{"compound": "CdZn3Te4", "space_group": "P3m1", "method": "GGA-PBEsol", "lowest optical phonon at the zone centre (negative if imaginary) [cm⁻¹]": 26.98}
{"compound": "Ce3InO", "space_group": "Pm-3m, No. 221", "method": "r2SCAN+rVV10", "remark": "doubtful", "volume [Å³ per atom]": 24.2}
{"compound": "InGaAlP3", "space_group": "Cm, No. 8", "system": "uniaxial strain ε = +0.5% along [010]", "method": "PBE0@PBE", "theoretical smallest direct gap [eV]": 3.091}
{"compound": "Na3Ag2Cl5", "space_group": "C2/m, No. 12", "system": "+1.5% [001] uniaxial strain, lateral dimensions fixed", "method": "GGA-PBE", "energy relative to the unstrained cell [meV/atom]": 0.235, "uniaxial stress, positive in tension [GPa]": 0.643}
{"compound": "CoBr2", "system": "sheet", "method": "DFT-LDA", "net moment [μB per atom]": 0.97}
{"compound": "Hg3Zn3TeS2Se3", "space_group": "P31m", "method": "GGA-PBE", "remark": "doubtful: the gap is so narrow that the bands may be crossed or inverted", "theoretical band gap [eV]": 0.05}
{"compound": "In3AlP2Sb2", "space_group": "Amm2, No. 38", "method": "GGA-PBE", "lowest optical phonon at the zone centre (negative if imaginary) [cm⁻¹]": 35.03}
{"compound": "ZrSi2 (zirconium disilicide)", "space_group": "Fddd, No. 70", "system": "(001) in-plane biaxial strain of +3%", "method": "PET-OMAD-S (machine-learned potential)", "energy relative to the unstrained cell [meV/atom]": 20.10, "mean in-plane stress, positive in tension [GPa]": 6.279}